Simulation summary

With HSE06 ΔSCF on r2SCAN+rVV10 geometries, we obtain for a surface Si atom (bonded to H, Si and Ge, and to C of the adsorbate; 0.1 Å above the adsorbate-free surface's top heavy atom) beside reacted ZnMe2 (split into CH3Zn (on Ge) and CH3 (on Si)) on Si0.5Ge0.5(100)-(2×1):H with one H per dimer atom (adsorbed at a surface density of 0.82 × 10¹⁴ per cm²) (remark: its lab check passed, but had no case like this; one random arrangement of the alloy; other products may be lower) a core-level Si 2p3/2 binding energy (from the vacuum level of the adsorbate-free surface, calibrated to one measured line) of 104.41 eV and a core-level Si 2p3/2 binding-energy shift (relative to the substrate's own line) of 0.41 eV.
With PBEsol ΔSCF on r2SCAN+rVV10 geometries, we obtain for a surface Si atom (bonded to 3 Si, and to Ti of the adsorbate; 0.2 Å below the adsorbate-free surface's top heavy atom) beside the adsorbed product of the step Ti(NMe2)4 → Ti(NMe2)3* + NMe2* on bare Si(100) in the p(2×2) buckled-dimer reconstruction (adsorbed at a surface density of 0.85 × 10¹⁴ per cm²) (remark: its lab check passed, but had no case like this; the product may have lower forms) a core-level Si 2p3/2 binding energy (from the vacuum level of the adsorbate-free surface, calibrated to one measured line) of 103.98 eV and a core-level Si 2p3/2 binding-energy shift (relative to the substrate's own line) of -0.36 eV.
With HSE06 ΔSCF on r2SCAN+rVV10 geometries, we obtain for a Si atom (in Cl2Si; bonded to 2 Cl, and to C and Si of the surface) of reacted SiCl2 (turned into CH3Cl2Si (with CH3 from the slab, on Si)) on TMS-functionalized α-cristobalite SiO2(101) with 2.4 O-TMS and 2.4 OH per nm² (adsorbed at a surface density of 0.61 × 10¹⁴ per cm²) (remark: its lab check passed, but had no case like this; one of several forms of this termination; other products may be lower) a core-level Si 2p3/2 binding energy (from the vacuum level of the adsorbate-free surface, calibrated to one measured line) of 106.51 eV and a core-level Si 2p3/2 binding-energy shift (relative to the substrate's own line) of -1.36 eV.
Calculations on a surface Si atom (bonded to 3 N, and to C of the adsorbate; 0.5 Å above the adsorbate-free surface's top heavy atom; one of 2 alike) beside reacted InMe3 (split into CH3In (on N) and 2 × CH3 (on Si)) on clean β-Si3N4(10-10) surface (adsorbed at a surface density of 0.76 × 10¹⁴ per cm²) with r2SCAN ΔSCF on r2SCAN+rVV10 geometries (remark: its lab check passed, but had no case like this; other products may be lower) yield a core-level Si 2p3/2 binding energy (from the vacuum level of the adsorbate-free surface, calibrated to one measured line) of 107.44 eV, a core-level Si 2p3/2 binding-energy shift (relative to the substrate's own line) of 0.05 eV, an initial-state part of the Si 2p3/2 shift (relative to the substrate's own line) of -0.10 eV and a final-state (screening) part of the Si 2p3/2 shift (relative to the substrate's own line) of 0.15 eV.